{"compound": "reaction NiCp(NO)* → Ni(NO)* + (Cp)* on Ni-terminated δ-Ni2Si(100) (axes b < a < c) precovered with 13.4 Si per nm²", "system": "A = 1.05 nm²", "method": "rev-vdW-DF2", "remark": "this method missed its lab check on clean surfaces' barriers; the barrier may be too high, as the path starts above the reactants' lowest state; the surface itself rearranges; the clean surface was searched harder than the layer; DFT didn't follow the whole path; it binds differently on the clean surface", "transition-state destabilization relative to the clean surface, both energies referenced to the gas (positive = less stable) [eV]": 0.62}
{"compound": "H2* → 2 H* on NH-precovered Ru(0001) (9.8 NH/nm²)", "system": "A = 1.02 nm²", "method": "RPBE//rev-vdW-DF2", "remark": "the layer rearranges into a higher form than its reference, and a lower one may exist; getting through the layer probably has a higher barrier; it binds differently on the clean surface", "transition-state destabilization relative to the clean surface, both energies referenced to the gas (positive = less stable) [eV]": 0.70}